{"compound": "CdLiN", "space_group": "R3m, rhombohedral", "method": "PET-OMat-S (machine-learned potential)", "stiffness matrix element C44 [GPa]": 11.67, "Hill-averaged Poisson ratio": 0.299, "polycrystalline longitudinal elastic wave velocity vl [km/s]": 3.284, "transverse wave speed cT in a polycrystalline solid [km/s]": 1.758, "Debye temperature from elastic constants [K]": 236.1}
{"compound": "Ag2InGaSe4", "space_group": "I-42m", "method": "PBEsol", "stiffness matrix element C44 [GPa]": 22.04, "Hill-averaged Poisson ratio": 0.371, "polycrystalline longitudinal elastic wave velocity vl [km/s]": 3.693, "transverse wave speed cT in a polycrystalline solid [km/s]": 1.671, "Debye temperature from elastic constants [K]": 189.9}
{"compound": "Cd3Be2Se2Te3", "space_group": "R3m", "method": "PET-OMAD-S (machine-learned potential)", "stiffness matrix element C44 [GPa]": 15.43, "Hill-averaged Poisson ratio": 0.345, "polycrystalline longitudinal elastic wave velocity vl [km/s]": 3.581, "transverse wave speed cT in a polycrystalline solid [km/s]": 1.743, "Debye temperature from elastic constants [K]": 194.7}
{"compound": "HfN₆VW₄", "space_group": "P3m1, trigonal", "method": "PET-OMat-S (machine-learned potential)", "remark": "not the ground state", "stiffness matrix element C44 [GPa]": 114.9, "Hill-averaged Poisson ratio": 0.397, "polycrystalline longitudinal elastic wave velocity vl [km/s]": 5.406, "transverse wave speed cT in a polycrystalline solid [km/s]": 2.239, "Debye temperature from elastic constants [K]": 346.9}
{"compound": "FeCo2PtN", "space_group": "P4/mmm", "method": "SevenNet-0 (machine-learned potential)", "stiffness matrix element C44 [GPa]": 52.44, "Hill-averaged Poisson ratio": 0.331, "polycrystalline longitudinal elastic wave velocity vl [km/s]": 4.909, "transverse wave speed cT in a polycrystalline solid [km/s]": 2.467, "Debye temperature from elastic constants [K]": 373.5}
{"compound": "Mo₄NbRu", "space_group": "P3m1, trigonal", "method": "PET-MAD-S 1.6 (machine-learned potential)", "stiffness matrix element C44 [GPa]": 91.03, "Hill-averaged Poisson ratio": 0.304, "polycrystalline longitudinal elastic wave velocity vl [km/s]": 5.246, "transverse wave speed cT in a polycrystalline solid [km/s]": 2.782, "Debye temperature from elastic constants [K]": 369.9}
{"compound": "Ca2Co3Cu", "space_group": "R-3m", "method": "MACE-MPA-0 (machine-learned potential)", "stiffness matrix element C44 [GPa]": 32.41, "Hill-averaged Poisson ratio": 0.312, "polycrystalline longitudinal elastic wave velocity vl [km/s]": 4.837, "transverse wave speed cT in a polycrystalline solid [km/s]": 2.527, "Debye temperature from elastic constants [K]": 334.2}
{"compound": "CuPd₃", "space_group": "P6₃/mmc, hexagonal", "method": "PET-MAD-S 1.6 (machine-learned potential)", "stiffness matrix element C44 [GPa]": 31.14, "Hill-averaged Poisson ratio": 0.382, "polycrystalline longitudinal elastic wave velocity vl [km/s]": 4.516, "transverse wave speed cT in a polycrystalline solid [km/s]": 1.975, "Debye temperature from elastic constants [K]": 274.3}
{"compound": "LiGaS₂ (lithium thiogallate)", "space_group": "I4̄2d, tetragonal", "method": "MACE-MPA-0 (machine-learned potential)", "stiffness matrix element C44 [GPa]": 35.34, "Hill-averaged Poisson ratio": 0.280, "polycrystalline longitudinal elastic wave velocity vl [km/s]": 5.223, "transverse wave speed cT in a polycrystalline solid [km/s]": 2.888, "Debye temperature from elastic constants [K]": 349.5}
{"compound": "Hg₄S₂SeTe", "space_group": "I4̄, tetragonal", "method": "PBEsol", "stiffness matrix element C44 [GPa]": 21.98, "Hill-averaged Poisson ratio": 0.374, "polycrystalline longitudinal elastic wave velocity vl [km/s]": 3.023, "transverse wave speed cT in a polycrystalline solid [km/s]": 1.358, "Debye temperature from elastic constants [K]": 149.6}
{"compound": "Cu₂MgY", "space_group": "P6₃/mmc, hexagonal", "method": "PET-OMAD-S (machine-learned potential)", "stiffness matrix element C44 [GPa]": 31.98, "Hill-averaged Poisson ratio": 0.309, "polycrystalline longitudinal elastic wave velocity vl [km/s]": 4.606, "transverse wave speed cT in a polycrystalline solid [km/s]": 2.421, "Debye temperature from elastic constants [K]": 307.5}
{"compound": "CdS₅Sn₄", "space_group": "R3̄m, rhombohedral", "method": "MACE-MPA-0 (machine-learned potential)", "stiffness matrix element C44 [GPa]": 26.82, "Hill-averaged Poisson ratio": 0.364, "polycrystalline longitudinal elastic wave velocity vl [km/s]": 4.093, "transverse wave speed cT in a polycrystalline solid [km/s]": 1.893, "Debye temperature from elastic constants [K]": 219.4}
{"compound": "CSnV₂ MAX phase", "space_group": "P6₃/mmc, hexagonal", "method": "SevenNet-l3i5 (machine-learned potential)", "stiffness matrix element C44 [GPa]": 44.56, "Hill-averaged Poisson ratio": 0.363, "polycrystalline longitudinal elastic wave velocity vl [km/s]": 5.590, "transverse wave speed cT in a polycrystalline solid [km/s]": 2.595, "Debye temperature from elastic constants [K]": 363.4}
{"compound": "Eu2PdCuP2", "space_group": "P-6m2", "method": "MACE-MPA-0 (machine-learned potential)", "stiffness matrix element C44 [GPa]": 32.81, "Hill-averaged Poisson ratio": 0.285, "polycrystalline longitudinal elastic wave velocity vl [km/s]": 4.082, "transverse wave speed cT in a polycrystalline solid [km/s]": 2.239, "Debye temperature from elastic constants [K]": 272.2}
{"compound": "Ba₂O₄Sc", "space_group": "I4/mmm, tetragonal", "method": "PBEsol", "stiffness matrix element C44 [GPa]": 40.47, "Hill-averaged Poisson ratio": 0.290, "polycrystalline longitudinal elastic wave velocity vl [km/s]": 5.425, "transverse wave speed cT in a polycrystalline solid [km/s]": 2.948, "Debye temperature from elastic constants [K]": 388.0}
{"compound": "Ni₆SeTe₃", "space_group": "R3, rhombohedral", "method": "MACE-MPA-0 (machine-learned potential)", "stiffness matrix element C44 [GPa]": 33.14, "Hill-averaged Poisson ratio": 0.312, "polycrystalline longitudinal elastic wave velocity vl [km/s]": 4.096, "transverse wave speed cT in a polycrystalline solid [km/s]": 2.140, "Debye temperature from elastic constants [K]": 277.1}
{"compound": "AsBIn₃P₃", "space_group": "R3m, rhombohedral", "method": "SevenNet-0 (machine-learned potential)", "stiffness matrix element C44 [GPa]": 15.71, "Hill-averaged Poisson ratio": 0.363, "empirical-model Hv [GPa]": 2.619, "polycrystalline longitudinal elastic wave velocity vl [km/s]": 4.148, "transverse wave speed cT in a polycrystalline solid [km/s]": 1.925, "Debye temperature from elastic constants [K]": 226.3}
{"compound": "ZrSn2S3Se3", "space_group": "P3m1", "method": "PET-OMat-S+D3(BJ) (machine-learned potential)", "stiffness matrix element C44 [GPa]": 8.57, "Hill-averaged Poisson ratio": 0.253}
{"compound": "Sr2CuO2I", "space_group": "R-3m", "method": "PET-OMAD-S (machine-learned potential)", "stiffness matrix element C44 [GPa]": 13.82, "Hill-averaged Poisson ratio": 0.331, "polycrystalline longitudinal elastic wave velocity vl [km/s]": 3.806, "transverse wave speed cT in a polycrystalline solid [km/s]": 1.912, "Debye temperature from elastic constants [K]": 223.9}
{"compound": "YZn₂", "space_group": "P6̄2m, hexagonal", "method": "SevenNet-0 (machine-learned potential)", "stiffness matrix element C44 [GPa]": 24.00, "Hill-averaged Poisson ratio": 0.394, "polycrystalline longitudinal elastic wave velocity vl [km/s]": 3.783, "transverse wave speed cT in a polycrystalline solid [km/s]": 1.583, "Debye temperature from elastic constants [K]": 195.3}
{"compound": "Se₂Te₅Zn₇", "space_group": "R3m, rhombohedral", "method": "PET-MAD-S 1.6 (machine-learned potential)", "stiffness matrix element C44 [GPa]": 22.55, "Hill-averaged Poisson ratio": 0.284, "polycrystalline longitudinal elastic wave velocity vl [km/s]": 3.880, "transverse wave speed cT in a polycrystalline solid [km/s]": 2.130, "Debye temperature from elastic constants [K]": 236.1}
{"compound": "In3GaAl2N6", "space_group": "P3m1", "method": "PET-MAD-S 1.6+D3(BJ) (machine-learned potential)", "stiffness matrix element C44 [GPa]": 63.83, "Hill-averaged Poisson ratio": 0.300, "empirical-model Hv [GPa]": 11.87, "polycrystalline longitudinal elastic wave velocity vl [km/s]": 6.832, "transverse wave speed cT in a polycrystalline solid [km/s]": 3.650, "Debye temperature from elastic constants [K]": 517.0}
{"compound": "Hf₃MnO", "space_group": "Pm3̄m, cubic", "method": "AM05", "stiffness matrix element C44 [GPa]": 79.72, "maximum local spin moment [Bohr magnetons]": 2.858, "Hill-averaged Poisson ratio": 0.262, "polycrystalline longitudinal elastic wave velocity vl [km/s]": 4.675, "transverse wave speed cT in a polycrystalline solid [km/s]": 2.654, "Debye temperature from elastic constants [K]": 348.0}
{"compound": "In₂Pd", "space_group": "Fm3̄m, cubic", "method": "PBEsol", "stiffness matrix element C44 [GPa]": 28.84, "Hill-averaged Poisson ratio": 0.363, "polycrystalline longitudinal elastic wave velocity vl [km/s]": 3.833, "transverse wave speed cT in a polycrystalline solid [km/s]": 1.776, "Debye temperature from elastic constants [K]": 214.5}